rev-vdW-DF2 gives H₄Hg₂As₂BrCl [Pmm2, orthorhombic] an atomic volume of 21.4 Å³ per atom. PET-MAD-S 1.6 (machine-learned potential) predicts that CsKSb₃ [Fmmm, orthorhombic] has an E_f of -0.51 eV/atom. PET-OMat-S (machine-learned potential) predicts that CrFe₅Pd₂ [I4/mmm, tetragonal] has an elastic stiffness coefficient c44 of 72.23 GPa, a Voigt-Reuss-Hill Poisson ratio ν_VRH of 0.341, a longitudinal acoustic velocity (polycrystalline average) of 4.737 km s⁻¹, an aggregate shear-wave velocity VS of 2.326 km s⁻¹ and a θD from the mean sound velocity of 332.9 K. TM predicts that W₃MoCu₂Al₁₀ [P4/mmm, tetragonal] (-0.5% biaxial strain parallel to (001)) (remark: doubtful: the average over energy may be far from the value at the Fermi level itself, and can even change the other way) has a near-Fermi-level density of states (DOS, window half-width ≈ 0.4 eV) of 0.157 states/eV per atom. HSE06+D3 gives C6H8N8O8 [C2/m] (at 4.5 GPa) a first-shell N bond distance (max.) of 1.400 angstrom and a relative change in volume ΔV/V0 of -13.53 %. DFT-PBEsol gives B₄P₃As [I4̄2m, tetragonal] (remark: doubtful) an electron effective mass m* of 0.30 m_0. DFT-PBEsol predicts that BaAuZn2Pb [I4mm] has a near-Fermi-level density of states (DOS, window half-width ≈ 0.2 eV) of 0.414 states/eV per atom, a shear modulus (VRH average) of 21.12 GPa, a Young's modulus E in the Hill approximation of 56.34 GPa, an elastic stiffness coefficient c11 of 102.8 GPa, an elastic stiffness coefficient c12 of 16.64 GPa and an elastic stiffness coefficient c13 of 48.14 GPa. DFT-HSE06 predicts that Zr₂GeC MAX phase [P6₃/mmc, hexagonal] has a bulk modulus K of 154 GPa. evGW@r2SCAN predicts that La₃Ag₃Sb₄ [I4̄3d, cubic] has a calculated minimum direct band gap of 1.014 eV. PBEsol+D3 gives Si₈Ge₃C₃Sn₂ [Pm, monoclinic] (at a pressure of 4.5 GPa) a near-Fermi-level density of states (DOS, window half-width ≈ 0.4 eV) of 0.135 states/eV per atom. rVV10 predicts that NbMn₂Fe [P4/mmm, tetragonal] has a magnetization M of 0.97 Bohr magnetons per atom. r2SCAN+D3(BJ) predicts that BiAsS [Pnma, orthorhombic] has a near-Fermi-level density of states (DOS, window half-width ≈ 0.4 eV) of 0.069 states/eV per atom. PET-MAD-S 1.6 (machine-learned potential) predicts that CsSnI₂Br [Pmmm, orthorhombic] has a shear modulus (VRH average) of 5.49 GPa, a Young's modulus E in the Hill approximation of 14.84 GPa, a Voigt-Reuss-Hill Poisson ratio ν_VRH of 0.352, a longitudinal acoustic velocity (polycrystalline average) of 2.325 km s⁻¹, an aggregate shear-wave velocity VS of 1.112 km s⁻¹ and a θD from the mean sound velocity of 105.6 K. OFR2 predicts that U₂SbN₂ [P3̄m1, trigonal] has an E_f of -1.32 eV/atom. PET-OMat-S (machine-learned potential) gives Cr₂ZnN [P6₃/mmc, hexagonal] (remark: doubtful: it relaxed to a cell whose proportions differ from the given one's by over 8%; without LO-TO splitting) a maximum zone-center phonon frequency (no LO-TO splitting) of 575 1/cm. r2SCAN+SOC gives CaLaGa₄ [F4̄3m, cubic] (lattice fixed to that of CaLaAl₄) a near-Fermi-level density of states (DOS, window half-width ≈ 0.2 eV) of 0.549 states/eV per atom. DFT-PBEsol predicts that CaCu2O3 [Pmmn] (+1.5% uniaxial strain along [100]) has a near-Fermi-level density of states (DOS, window half-width ≈ 0.4 eV) of 0.284 states/eV per atom, a strain energy of 1.260 meV atom⁻¹ and a uniaxial stress σ (positive in tension) of 2.210 GPa. DFT-r2SCAN predicts that MoNi₂Cu [P4/mmm, tetragonal] has an E_f of 0.03 eV/atom. DFT-r2SCAN predicts that ZrTiVN₃ [P3m1, trigonal] (+2.4% biaxial strain parallel to (0001)) has a lattice parameter along the a axis of 3.141 angstrom, a unit-cell edge length c of 7.269 angstrom, a ρ_calc of 6.205 g/cm³, an average nearest-neighbour interatomic distance of 2.158 angstrom, a first-shell N bond distance (max.) of 2.262 angstrom and an out-of-plane strain ε⊥ for the (0001) orientation of -2.048 %. DFT-r2SCAN gives ZrMo₃ [Immm, orthorhombic] (lattice fixed to that of TiMo₃) a near-Fermi-level density of states (DOS, window half-width ≈ 0.2 eV) of 0.545 states/eV per atom and an average Fermi velocity of 6.828 10⁵ m/s. PBEsol+DMFT predicts that Nb2CrFe3 [P63/mmc] has a maximum PM-phase persistent d-shell moment of 0.487 Bohr magnetons, a largest instantaneous d-shell magnetic moment of 2.018 Bohr magnetons and an effective mass enhancement of 1.473. r2SCAN-L gives Ru₂Co₃Ga [Cmmm, orthorhombic] (remark: doubtful: it includes the strain energy of another functional's geometry) an E_f of 0.09 eV/atom. SCAN predicts that Li₂SrGeSe₄ [I4̄2m, tetragonal] has an electron effective mass m* of 0.39 m_0. DFT-r2SCAN gives CoIn6 [P4/mmm] an atomic volume of 23.1 Å³ per atom. optB88-vdW gives ZrNbSe₃Te [Pm, monoclinic] (-3% biaxial strain parallel to (001)) a near-Fermi-level density of states (DOS, window half-width ≈ 0.4 eV) of 0.498 states/eV per atom. DFT-r2SCAN predicts that fcc neptunium dihydride (+2.4% biaxial (001) strain at constant perpendicular cell length) (remark: not the ground state) has a calculated bandgap of 0.00 eV. vdW-DF-cx predicts that Sr₂TeSe₂ [I4/mmm, tetragonal] has an orientationally averaged effective hole mass (harmonic average) of 0.545 m_0. MS2 gives AgIn₄AlSe₈ [P4̄2m, tetragonal] an electron effective mass m* of 0.15 m_0. DFT-r2SCAN predicts that SrTi2HfO6 [P4/mmm] has a near-Fermi-level density of states (DOS, window half-width ≈ 0.2 eV) of 0.468 states/eV per atom. BEEF-vdW gives Pt₂Zr₂O [P4/mmm, tetragonal] an atomic volume of 16.4 Å³ per atom. DFT-PBEsol predicts that EuPd₅ [P6/mmm, hexagonal] (+0.5% biaxial strain parallel to (0001)) has a lattice parameter along the a axis of 5.313 angstrom, a unit-cell edge length c of 4.362 angstrom, a ρ_calc of 10.65 g/cm³, an average nearest-neighbour interatomic distance of 2.728 angstrom, a shortest Pd nearest-neighbour distance of 2.656 angstrom and a first-shell Pd bond distance (max.) of 2.666 angstrom. r2SCAN+D4 gives C₁₀H₆F₆N₂O₂ [P1̄, triclinic] (at a pressure of 2 GPa) a calculated bandgap of 3.10 eV.